Simulation summary

In the lab, Ag on ZrO2 shows a work of adhesion of 0.43 J/m² (liquid metal). r2SCAN+rVV10 gives an Ag(111) coating on ZrO2(210) (polar orthorhombic hafnia structure) (remark: this method failed a lab check: a work of adhesion's change between two substrates) a work of separation of 0.83 J/m², a work of adhesion (at most twice the metal's surface energy) of 0.83 J/m² and a contact angle of 109 degrees.
r2SCAN predicts that an a-Hf0.7Be0.3O1.7/4H-SiC stack (remark: a learned potential made the glass) has an insulator density of 7.975 g/cm³ and an insulator's optical permittivity of 3.894.
a dielectric-dependent hybrid+SOC gives KNbO3/La0.5Bi0.5Ga0.5Sc0.5O3 on KNbO3(001) a hole barrier from the first layer into the second of -0.659 eV, a computed first layer's gap of 2.889 eV and a computed second layer's gap of 3.846 eV.
a dielectric-dependent hybrid+SOC gives the junction between PbTi0.25Zr0.75O3 and KTaO3 (substrate: Sr0.5Pb0.5HfO3(001)) (remark: this method failed a lab check: barrier for electrons) an electron barrier from the first layer into the second of -0.497 eV.
r2SCAN gives a ZrNi/Ge(110) Schottky junction an interface energy of 0.18 J/m².
r2SCAN predicts that a-SiO2/largely crystalline HfO2 with a dipole layer of mixed oxide, 50% Ga plus 50% Po (remark: a learned potential made the glass) has an added thickness of 2.621 Å and an energy per cation from its crystalline oxide of 0.106 eV.
r2SCAN with HSE06 band edges predicts that a PdAs2/3C-SiC(001) Schottky junction (remark: this method failed its lab check) has an electron barrier of 0.72 eV and a hole barrier of 1.50 eV.
r2SCAN+rVV10 with HSE06 band edges predicts that Cmcm Zr3AlN(021) on Fm-3m NdN(100) (remark: this method failed a lab check: a barrier's change between two metals on one substrate; 4f levels left out) has an electron barrier of -0.52 eV and a hole barrier of 1.01 eV.
r2SCAN+rVV10 with HSE06 band edges predicts that Zr2N2S(10-10) [P6_3/mmc] contacted by Nb5Se4(110) [I4/m] (remark: this method failed a lab check: a barrier's change between two metals on one substrate) has an electron barrier of 0.00 eV and a hole barrier of 1.43 eV.
r2SCAN+rVV10 gives Fm-3m ZrO2(110), distorted by relaxation, on Fm-3m Au(110) (remark: it rests on a soft mode; an idealized interface; this method failed its lab check) an inverse interface capacitance with relaxed ions of 1.4 m²/F and an added equivalent oxide thickness with relaxed ions of 0.5 Å.
r2SCAN+rVV10 gives P6/mmm TiB2(10-11) on R-3c Ga2O3(0001) (remark: this method failed a lab check: work of separation) a work of separation of 1.59 J/m².
r2SCAN gives a RuAl/β-Ga2O3(001) Schottky junction an interface energy of -0.18 J/m².
a dielectric-dependent hybrid+SOC gives the junction between Y0.5La0.5ScO3 and Ba0.5Sr0.5Zr0.25Ti0.75O3 (substrate: Ba0.5Sr0.5Zr0.25Ti0.75O3(001)) a hole barrier from the first layer into the second of -0.173 eV, a computed first layer's gap of 6.305 eV and a computed second layer's gap of 3.492 eV.
r2SCAN+rVV10 with HSE06 band edges predicts that the InSe/PtSSe vdW heterojunction (remark: this method failed a lab check: barrier for holes) has a hole barrier from the lower sheet into the upper of 0.447 eV.
r2SCAN predicts that a Zr5Si3/AlN(000-1) Schottky junction has an interface energy of 2.13 J/m².
r2SCAN predicts that Te_Si substitutional impurity at the NiSi(101)∥Si(111) interface (at a coverage of 1.95 × 10¹⁴ atoms cm⁻²) (remark: an idealized interface; this method failed its lab check) has an energy relative to the main interface site (in place of Si, in the interior of Si) of 2.28 eV, an energy relative to the main interface site (in place of Si, in the third atomic layer of Si) of 1.42 eV, an energy relative to the main interface site (in place of Si, in the first atomic layer of Si) of 1.02 eV, an energy relative to the main interface site (in place of Si, in the first atomic layer of NiSi) of 0.00 eV and an energy relative to the main interface site (in place of Si, in the interior of NiSi) of 2.29 eV.
r2SCAN+rVV10 with HSE06 band edges predicts that the KAs(001) [P2_12_12_1]/Ba3In2O6(001) [I4/mmm] heterojunction has a valence offset (film less substrate) of 2.13 eV and a conduction offset (film less substrate) of 1.36 eV.
r2SCAN predicts that a ScSi/In2AsP(001) Schottky junction has an interface energy of -0.94 J/m².
r2SCAN+rVV10 gives a FeCo(110) [Pm-3m]/Bi12GeO20(110) [I23] stack (remark: this method failed a lab check: work of separation) a work of separation of 1.82 J/m².
r2SCAN with HSE06 band edges predicts that the a-ZrO2/crystalline MoC interface, interfacial oxygen 4.5 nm⁻² (remark: a learned potential made the glass; doubtful) has a hole barrier of 3.818 eV.
r2SCAN+rVV10 with HSE06 band edges predicts that I-42d CdGeAs2(110) on I-42d AgAlSe2(110) (remark: not checked against measurements) has a valence offset (film less substrate) of 1.08 eV and a conduction offset (film less substrate) of -0.78 eV.
r2SCAN predicts that the Ge/Si0.25Ge0.75(001) heterojunction with an interfacial Ge or Si atom replaced by Bi (at a coverage of 1.59 × 10¹⁴ atoms cm⁻²) (remark: the alloy is an ordered stand-in) has a segregation energy (from the interior of Si0.25Ge0.75) of 0.00 eV, a segregation energy (from the interior of Ge) of -0.02 eV and a partition energy (inside Ge less inside Si0.25Ge0.75) of 0.02 eV.
r2SCAN predicts that an Os/3C-SiC(001) Schottky junction has an interface energy of 2.34 J/m².
r2SCAN with HSE06 band edges gives TaMoN on 3C-SiC(001) (remark: this method failed its lab check) an electron barrier of 0.82 eV and a hole barrier of 1.40 eV.
r2SCAN with HSE06 band edges predicts that a Nb5Si3/GaSb(001) Schottky junction (remark: this method failed its lab check) has an electron barrier of 0.63 eV and a hole barrier of -0.09 eV.
Measurements on the interface of Si with CdS find a valence band offset of 1.55 eV (Si's edge is the higher, amorphous Si on cleaved CdS, photoemission) and a conduction band offset of 0.24 eV (in size, amorphous Si on cleaved CdS, staggered gaps, photoemission). r2SCAN+rVV10 with HSE06 band edges gives F-43m CdS(100) on Fd-3m Si(100) a valence offset (film less substrate) of -1.27 eV and a conduction offset (film less substrate) of -0.28 eV.
r2SCAN+rVV10 gives Pm-3m MgAg(100) on Fm-3m ZrB12(100) a work of separation of 2.46 J/m², a shortest distance across of 2.17 Å and a contact potential of -1.39 eV.
r2SCAN+rVV10 gives a LaRu2(111) [Fd-3m]/MoS2(0001) [P6_3/mmc] stack (remark: this method failed a lab check: work of separation) a work of separation of 1.33 J/m².
r2SCAN+rVV10 with HSE06 band edges gives P63/mmc MoSe2(0001) on R-3m SmSI(0001) (remark: 4f levels left out) a valence offset (film less substrate) of 1.13 eV and a conduction offset (film less substrate) of -0.65 eV.
r2SCAN+rVV10 predicts that a Ba3P4(010) [Fdd2]/SrZn2P2(10-11) [P-3m1] stack has a work of separation of 0.65 J/m², a shortest distance across of 2.33 Å and an interface dipole of -0.72 eV.
r2SCAN+rVV10 gives a MnIr(110) [P4/mmm]/FeNi3(110) [Pm-3m] stack a work of separation of 4.40 J/m², a shortest distance across of 2.25 Å and a contact potential of 0.49 eV.
r2SCAN with HSE06 band edges gives OsB2 on 6H-SiC(000-1) (remark: this method failed its lab check) an electron barrier of 1.08 eV and a hole barrier of 1.83 eV.